Compound  Space group  System  Functional  Result
Zr2RuO6  Pca21  -  r²SCAN  heat of formation -2.83 eV/atom
monoclinic CoCuBi₂O₆  No. 8  -  r2SCAN+U+rVV10  total magnetic moment per atom 0.00 Bohr magnetons per atom
NiMn2WO6  R3  -  r2SCAN+U  max. atomic moment 4.15 μB; magnetisation μ_0M 0.00 T; ferromagnetic stabilization energy relative to the lowest competing magnetic order -29 meV per magnetic atom
tetragonal FeNb₂  No. 139  (1 0 2) slab  r²SCAN  surface energy γ 2.54 J/m^2